Calculated properties

compound, symmetry, method, remark, net magnetic moment [μB/atom]
Ca3Al2Cr3O12, Ia-3d, r²SCAN+U, the magnetic order is undecided, 0.30
CuPN2, "I-42d, no. 122", HSE06, -, 0.00
Mg2Ni9Ga8, "R-3m, no. 166", r2SCAN, -, 0.00
MgRhBi, "Ima2, no. 46", r²SCAN+rVV10, -, 0.00
Tl2MoO4, "C2, no. 5", r²SCAN+U, -, 0.00
Be5ZnAs2Se3, C2221, r²SCAN+rVV10, -, 0.00
MoB2S4, "R-3m, no. 166", r²SCAN+rVV10, -, 0.00
NaLaAg2(BO3)2, "P21/c, no. 14", HSE06, -, 0.00
Rb2Tl2PbO6, "C2/m, no. 12", r2SCAN, -, 0.00
ThSn6Ru4Te6, "R-3, no. 148", PBEsol, -, 0.00
Bi2Pt2O7, "Fd-3m, no. 227", r2SCAN, -, 0.00
Zr2CoNiGeSb, "I212121, no. 24", r2SCAN, -, 0.00
Hf2AuC, "P63/mmc, no. 194", r2SCAN, -, 0.00
BaCr2O4, "Pmmn, no. 59", r²SCAN+U, -, 0.00
Fe7Co, "Im-3m, no. 229", r2SCAN, -, 2.52
C15 ZrMo2, -, r2SCAN, -, 0.00
BeGaNS, "P3m1, no. 156", r2SCAN, -, 0.00
Pb2MoO4, "P21/c, no. 14", r²SCAN+U, -, 0.00
ZnNi4O6, "Cmcm, no. 63", r2SCAN, -, 0.00
Ti2Nb3Cu2, "I4/mmm, no. 139", r2SCAN, -, 0.00
Rb2Pt, Fm-3m, r2SCAN, -, 0.00
AuGe, "Cmmm, no. 65", r2SCAN, -, 0.00
SiI2, "R-3m, no. 166", r²SCAN+D4, -, 0.00
LiCu3, "Pm-3m, no. 221", r2SCAN, -, 0.00